Q: What does r2SCAN ΔSCF on r2SCAN+rVV10 geometries give for a Cl atom (bonded to Ta; Cl-Ta 2.36 Å) of intact adsorbed TaCl5 on bare alpha-Al2O3 (0001) (coverage 0.73 per nm²) (remark: its lab check passed, but had no case like this)?
A: The E_B(Cl 2p3/2) (adsorbate-free surface E_vac = 0, calibrated to one experimental line) is 203.41 eV.

Q: What does r2SCAN with spin–orbit coupling give for AuBe (P213) (r2SCAN structure)?
A: The specific Sharvin conductance, (001) plane is 0.494 ×10¹⁵ S/m², the specific Sharvin conductance, (110) plane is 0.499 ×10¹⁵ S/m² and the specific Sharvin conductance, (111) plane is 0.504 ×10¹⁵ S/m².

Task: estimate the RPBE//rev-vdW-DF2 result for *CHNH2 → *CHNH + *H over Ru(0001).
Answer: activation energy from the adsorbed reactant 1.11 eV

Q: What does transition-state theory with Eckart tunneling on ωB97M-V//ωB97X-D3(BJ) give for the gas-phase reaction Hf(MeCp)2(CH3)2 + B(OH)(OSiH3)2 → Hf(OB(OSiH3)2)(MeCp)2(CH3) + CH4 (second reactant: a molecular model of boron's hydroxyl; surface modeled: silica) (remark: not checked against measurements)?
A: The log10 of the high-pressure-limit rate constant (cm³ molecule⁻¹ s⁻¹) at 100 °C is -20.8, the log10 of the high-pressure-limit rate constant (cm³ molecule⁻¹ s⁻¹) at 200 °C is -20.2, the log10 of the high-pressure-limit rate constant (cm³ molecule⁻¹ s⁻¹) at 300 °C is -19.7 and the log10 of the high-pressure-limit rate constant (cm³ molecule⁻¹ s⁻¹) at 400 °C is -19.4.

Task: estimate the r2SCAN+rVV10 result for the band of the antisymmetric Mo-O stretch of O bonded to Mo (one mode per cell) at the reacting site after the step C-H* + MoO2Cl2 → C-MoO2Cl* + HCl on diamond(111), with one H on each top C atom (0.9 nm² cell) (remark: the product may have lower forms).
Answer: average length of the bonds undergoing the stretching vibration 1.684 angstrom and bond-parallel Cartesian force constant k_∥ between the two bonded atoms 49.3 eV/Å²

Task: estimate the HSE06 result for W on Si's site in Si2ON2 (Cmc21).
Answer: ZPL of the conduction-band-to-defect transition (initial charge state +1) 3.59 eV, relaxation energy for electron capture in charge state +1 0.95 eV, average phonon energy for electron capture in charge state +1 111 meV, HR factor S, lower limit (e⁻ capture, charge state +1) 8.6, classical barrier for nonradiative electron capture in the +1 charge state 1.84 eV and PL peak position for radiative electron capture by the +1 charge state 2.64 eV

Q: What does PBE0-D3(BJ) give for the gas-phase reaction SiH(NMe2)3 + NH3 → Si(NH2)(NMe2)3 + H2 (remark: not checked against measurements; the barrier from the reactants' complex may be much higher)?
A: The enthalpy of activation, ΔH‡, at T = 298 K for a single step, with separated reactants as the zero of enthalpy is 153.2 kJ mol⁻¹ and the activation entropy at 298 K and 1 bar for a single step, relative to separated reactants is -163 J/(mol K).

Task: estimate the transition-state theory on r2SCAN+rVV10 result for the reaction C4H4N* + H2O → pyrrole + OH* at a full inhibitor layer of pyrrole (bound by pyrrole + OH* → C4H4N* + H2O; 3.3 per nm²) on a-HfO2 with a surface OH coverage of 6.7 per nm² (1.19 nm² cell, gas at 10 Pa) (remark: this method missed its lab check on layers' densities and losses; a higher saddle may lie on the way; one patch of a glass that a learned potential made; the loss may only thin the layer).
Answer: log₁₀ of the net reaction rate per surface site (s⁻¹) at 150 °C, side reactions ignored 4.4, log₁₀ of the net reaction rate per surface site (s⁻¹) at 250 °C, side reactions ignored 4.0, log₁₀ of the net reaction rate per surface site (s⁻¹) at 350 °C, side reactions ignored 3.4 and log₁₀ of the net reaction rate per surface site (s⁻¹) at 450 °C, side reactions ignored 3.0

Q: What does r2SCAN ΔSCF on r2SCAN+rVV10 geometries give for a Hf atom (in C9H17HfN2; bonded to 2 N and 5 C, and to Si of the surface) of the adsorbed product of the step Si-H* + HfCp(NMe2)3 → Si-Hf(C5H5)(NMe2)2* + HNMe2 on H-terminated Si(100)-(2×1) (one H per dimer atom) (coverage 0.85 per nm²) (remark: its lab check passed, but had no case like this; its calibration, in a metal, may not carry over; the product may have lower forms; less sure for a transition metal in a compound)?
A: The E_B(Hf 4f7/2) (adsorbate-free surface E_vac = 0, calibrated to one experimental line) is 20.35 eV.

Q: What does PBE0-D3(BJ)/SMD//B3LYP-D4 with no outer waters give for the ligand exchange reaction [CoF(H2O)5]⁺ + F⁻ → [CoF2(H2O)4] + H2O in water (remark: the same calculation in ωB97M-V/SMD missed its lab check; the method's mean absolute error on like measurements is 8.8 log units)?
A: The log10 of the stability constant at 25 °C is 10.1.

Task: estimate the r2SCAN + harmonic transition-state theory result for H migration by the interstitial mechanism in Re (P63/mmc) (no tunneling, direction unspecified) (remark: this method missed its lab check on activation energies).
Answer: D_D/D_H at 100 °C 1.77, D_D/D_H at 400 °C 1.06 and D_D/D_H at 800 °C 0.85

Q: What does r2SCAN + defect scattering theory give for W_Cu in Cu (Fm-3m)?
A: The residual resistivity increase per at.% of defects, dilute limit is 17.6 μΩ cm per at.%.

Task: estimate the PBEsol result for the Σ21 (111) twist grain boundary in fcc Au (remark: the same calculation in r2SCAN missed its lab check; sensitive to the k-points).
Answer: grain boundary energy 0.213 J/m²

Q: What does ωB97M-V//r2SCAN+rVV10 give for tricarbonyl(1,3-cyclohexadiene)ruthenium adsorbed on a full inhibitor layer of acetic acid (bound by AcOH + NH2* → C2H3O2* + NH3; 4.3 per nm²), less one molecule per cell, on amorphous Si3N4 with 4.3 NH2 and 4.3 NH per 100 Å² of surface (1.16 nm² cell) (remark: not checked against measurements; one patch of a glass that a learned potential made; the slab has a lower form)?
A: The molecular adsorption energy (negative if bound) is -0.90 eV.

Q: What does CCSD(T)//PBE0-D3(BJ) give for the gas-phase reaction Ir(acac)(cod) → Ir(cod) + acac (acac: acetylacetonato, cod: 1,5-cyclooctadiene) (remark: not checked against measurements)?
A: The bond dissociation enthalpy at 298 K is 496.0 kJ mol⁻¹.

Task: estimate the r2SCAN+rVV10 result for the reaction MoOCl4 → MoOCl3* + Cl* at a full inhibitor layer of aniline (bound by aniline → C6H6N* + ½ H2; 2.6 per nm²), less one molecule per cell, on Mo (110), bare (1.54 nm² cell).
Answer: shorter of the two reacting Mo-Cl distances at the TS 2.77 angstrom, longer forming-or-breaking Mo-Cl distance at the TS 2.88 angstrom and distance between the two reacting molybdenum atoms at the transition state 2.70 angstrom